DFT results

When TaCo6Cu in P4/mmm (+2% uniaxial strain along [001]) is calculated with PBEsol, the lattice constant a is 3.553 Å, the lattice constant c is 7.207 Å, the density is 10.91 g/cm³, the mean distance to the nearest neighbour is 2.485 Å, the shortest distance from Ta to its first shell of neighbours is 2.512 Å and the longest distance from Ta to its first shell of neighbours is 2.586 Å.
When C16H12O2 in P21/c is calculated with mBEEF, the calculated band gap is 2.25 eV.
We ran MN12-SX on CaCuAuGeS4 in C2 and found that its calculated band gap is 1.03 eV.
We ran rev-vdW-DF2 on GeSb2SeTe3 in Pm (-3% biaxial strain in the (001) plane) and found that its longest distance from Sb to its first shell of neighbours is 3.172 Å and its strain normal to the (001) plane is 3.443 %.
When magnesium acetylide (MgC2) in P4_2/mnm (+3% biaxial strain in the (100) plane, other dimensions held) is calculated with r2SCAN, the electron effective mass is 0.45 electron masses.
When Na2AgTlF6 in R3 (-2% biaxial strain in the (11-20) plane) is calculated with PET-MAD-S 1.6 (machine-learned potential), the volume is 14.5 Å³ per atom.
When HfPd2In in P4/mmm (-1.5% uniaxial strain along [100]) is calculated with PBEsol+DMFT, the calculated band gap is 0.00 eV. In the lab, unstrained HfPd2In (Heusler, Fm-3m) shows a band gap of 0 eV (a metal, no gap).
When InAl5P2As4 in Cm (on the lattice of InAl5P2Sb4) is calculated with GW (G0W0@PBEsol), the calculated band gap is 1.19 eV.
We ran PBEsol on CeRhIn in P-62m (-0.75% biaxial strain in the (0001) plane) and found that its density of states within about 0.2 eV of the Fermi level is 1.602 states/eV per atom, its energy relative to the unstrained cell is 0.906 meV/atom and its mean in-plane stress, positive in tension is -0.564 GPa.
We ran HSE06 on Cu5Zn4In in P4/mmm (+1.6% uniaxial strain along [110], other dimensions held) and found that its density of states within about 0.2 eV of the Fermi level is 0.197 states/eV per atom, its energy relative to the unstrained cell is 2.143 meV/atom and its uniaxial stress, positive in tension is 3.061 GPa.
When tetragonal molybdenum monoboride is calculated with PBEsol, the density of states within about 0.2 eV of the Fermi level is 0.326 states/eV per atom, the shear modulus (Hill average) is 218.9 GPa, the Young's modulus (Hill average) is 537.5 GPa, the elastic constant C11 is 584.8 GPa, the elastic constant C12 is 208.3 GPa and the elastic constant C13 is 197.3 GPa. When MoB (I41/amd) is measured, the Young's modulus is 345 GPa (α, 298 K).
When Co3Ni in R-3m (+3% biaxial strain in the (0001) plane) is calculated with OFR2, the density of states within about 0.2 eV of the Fermi level is 1.102 states/eV per atom, the mean Fermi velocity is 2.950 10⁵ m/s, the spin polarisation near the Fermi level is -73.26 % and the largest spin moment on one atom is 1.729 μB.